Computed values

AlZnV₂Ti₂C₂ in Imm2, no. 44
functional: optPBE-vdW
density of states within about 0.4 eV of the Fermi energy: 0.539 states/eV per atom